First-principles data

amorphous SiO2 with 4.1 OH per nm², intact adsorbed hexafluorobutadiene, coverage 0.69 per nm² by r2SCAN on r2SCAN+rVV10 geometries (remark: one small patch, and a learned potential made the glass; the surface is metastable, as it has a lower form) → adsorbate-induced VL shift vs. the surface before adsorption 0.01 eV
bare α-Al2O3(0001), intact adsorbed hexafluorobutadiene, coverage 0.73 per nm² by r2SCAN on r2SCAN+rVV10 geometries → adsorbate-induced VL shift vs. the surface before adsorption 0.85 eV
hydroxylated monoclinic HfO2(-111) surface (2.3 terminal OH/nm², 2.3 bridging OH/nm²), intact adsorbed Si2H6, coverage 0.76 per nm² by r2SCAN on r2SCAN+rVV10 geometries → adsorbate-induced VL shift vs. the surface before adsorption 0.27 eV
(OH + H)/Si(100)-(2×1) (one pair per dimer, all OH on one side of the row), reacted HBr (split into Br (with no bond to the surface) and H (on O)), coverage 0.85 per nm² by r2SCAN on r2SCAN+rVV10 geometries (remark: other products may be lower) → adsorbate-induced VL shift vs. the surface before adsorption 0.49 eV